DFT-r2SCAN run on Ca2MnSe3 [Cmcm, no. 63] finished: computed width of the largest electronic gap close to E_F = 1.355 eV, computed occupied-unoccupied gap = 1.355 eV
DFT-HSE06 run on (010) Mg2ZnO3 surface [Ama2, no. 40], 11.9 Å film finished: CBM depth below vacuum = 2.87 eV
HSE12 run on Nb2PtSi2 [C2/m], Au substituting for Pt, 1 in 6 finished: mean density of states in a window of roughly ±0.4 eV centred on E_F = 0.275 states/eV per atom
DFT-r2SCAN run on SnGeSi10 [Pmm2, no. 25] finished: lattice parameter along the a axis = 3.920 Å, unit cell dimension b = 3.924 Å, lattice constant c = 16.70 Å
DFT-r2SCAN run on BaSr2Ca4 [P3m1, no. 156] finished: V/N = 49.6 A^3/atom
DFT-r2SCAN run on (010) HgSn3SbAs surface [P21/m, no. 11], 4.1 Å film (remark: doubtful) finished: work function Φ = 4.47 eV
DFT (LDA) run on NbW3S6Te2 [Cm], neutral S vacancy (site 3 of 6), 24-atom cell (remark: doubtful: the average over energy may be far from the value at the Fermi level itself, and can even change the other way) finished: mean density of states in a window of roughly ±0.4 eV centred on E_F = 0.186 states/eV per atom
DFT-HSE06 run on Ba5SrS6 [C2/m, no. 12] finished: computed band gap = 3.16 eV
BEEF-vdW run on La3Pt9AlB2 [P-3m1, no. 164] finished: mean density of states in a window of roughly ±0.4 eV centred on E_F = 0.351 states/eV per atom
DFT-r2SCAN run on AuAg4In7 [Amm2], neutral Au interstitial, 24-atom cell finished: mean density of states in a window of roughly ±0.4 eV centred on E_F = 0.340 states/eV per atom
SOGGA run on La2PtCuGe4 [C2, no. 5], lanthanum-site potassium (next to 4 Cu, 10 Ge and 1 Pt), 1 in 8 (remark: doubtful: it includes the strain energy of another functional's geometry) finished: substitution energy = 2.91 eV
DFT-HSE06 run on MgY2GeO6 [R-3, no. 148] finished: computed band gap = 6.81 eV
DFT-r2SCAN run on Cd6HgS6Se [R3m, no. 160], neutral missing cadmium atom (site 4 of 6), 42-atom cell (remark: doubtful) finished: computed width of the largest electronic gap close to E_F = 0.694 eV
HSE12s run on In2AlSb3 [Pmmn], neutral Al interstitial, 24-atom cell finished: mean density of states in a window of roughly ±0.4 eV centred on E_F = 0.325 states/eV per atom
DFT-r2SCAN run on Pt2GeSi [Pmc21], neutral Pt vacancy (site 3 of 4), 32-atom cell, from the pure elements finished: E_f = 1.65 eV
DFT-r2SCAN run on (100) CoNi3 surface [Imm2, no. 44], 4.9 Å film finished: surface energy = 2.50 J/m2